First-principles data

We ran DFT-LDA on Cu3Ni2 (C2/m) (under biaxial strain of -2.4% in the (001) plane) (remark: doubtful) and found that its DOS near E_F (about ±0.2 eV) is 0.754 states/eV per atom.
When Al2CuPt (P2/m) is calculated with MACE-MPA-0 (machine-learned potential), the cell volume per atom is 14 Å³ per atom.